First-principles data

When the aqueous half-reaction [VOF3(HF)(H2O)] + e⁻ ⇌ [VF4(OH)(H2O)]⁻ is calculated with PBE0-D3(BJ)/SMD//B3LYP-D4 with no outer waters and a literature proton hydration energy (remark: the same calculation in ωB97M-V/SMD missed its lab check; the method's mean absolute error on like measurements is 0.38 V), the standard reduction potential vs SHE is 1.15 V.

When the reduction [TiCl5(H2O)]⁻ + e⁻ → [TiCl5(H2O)]²⁻ in water is calculated with ωB97M-V/SMD//B3LYP-D4 with 12 explicit outer waters (remark: the method's mean absolute error on like measurements is 0.19 V), the standard reduction potential vs SHE is 0.63 V.

We ran LC-ωPBE-D3(BJ)/SMD//B3LYP-D4 with no outer waters and a literature proton hydration energy on the aqueous [Cu(H2PO4)2(H2O)4]/[Cu(H2PO4)2(H2O)]⁻ couple with release of 3 H2O (ligand, in any protonation state: phosphate) (remark: the same calculation in ωB97M-V/SMD missed its lab check; the method's mean absolute error on like measurements is 0.44 V) and found that its standard reduction potential vs SHE is 0.54 V.

When the 2+/1+ couple of [Ce(SO4)(H2O)7] in water (ligand, in any protonation state: sulfate) is calculated with PBE0-D3(BJ)/SMD//B3LYP-D4 with 12 explicit outer waters (remark: the method's mean absolute error on like measurements is 0.19 V), the standard reduction potential vs SHE is 2.11 V.

We ran LC-ωPBE-D3(BJ)/SMD//B3LYP-D4 with no outer waters on the aqueous half-reaction [TiF(OH)4]⁻ + H2O + H⁺ + e⁻ ⇌ [TiF(OH)3(H2O)2]⁻ (remark: the same calculation in ωB97M-V/SMD missed its lab check; the method's mean absolute error on like measurements is 0.44 V) and found that its standard reduction potential vs SHE is -0.51 V.

We ran ωB97M-V/SMD//B3LYP-D4 with no outer waters on the aqueous reduction [WF5(OH)] + H⁺ + e⁻ → [WF5(H2O)] (remark: this method missed its lab check; the method's mean absolute error on like measurements is 0.49 V) and found that its standard reduction potential vs SHE is 0.17 V.

We ran LC-ωPBE-D3(BJ)/SMD//B3LYP-D4 with no outer waters and a literature proton hydration energy on the cathodic half-reaction [Ni(NH3)2(H2O)4]³⁺ + e⁻ → [Ni(NH3)2(H2O)4]²⁺ in aqueous medium (remark: the same calculation in ωB97M-V/SMD missed its lab check; the method's mean absolute error on like measurements is 0.44 V) and found that its standard reduction potential vs SHE is 2.68 V.

We ran PBE0-D3(BJ)/SMD//B3LYP-D4 with 12 explicit outer waters on the half-reaction [As(C6H4O2)(OH)4]⁻(aq) + 2 H⁺(aq) + 2 e⁻ → [AsO(C6H4O2)]⁻(aq) + 3 H2O (ligand, in any protonation state: catecholate) (remark: the method's mean absolute error on like measurements is 0.19 V) and found that its standard reduction potential vs SHE is 0.49 V.

We ran r²SCAN-D4/SMD//B3LYP-D4 with 12 explicit outer waters on the aqueous half-reaction [Co(C2O4)(H2O)4]⁺ + e⁻ ⇌ [Co(C2O4)(H2O)4] (ligand, in any protonation state: oxalate) (remark: the method's mean absolute error on like measurements is 0.30 V) and found that its standard reduction potential vs SHE is 0.77 V.

We ran ωB97M-V/SMD//B3LYP-D4 with 12 explicit outer waters on aqueous [WOF4(H2O)]⁻ + H⁺ + e⁻ → [WF4(OH)(H2O)]⁻ (remark: the method's mean absolute error on like measurements is 0.19 V) and found that its standard reduction potential vs SHE is -0.66 V.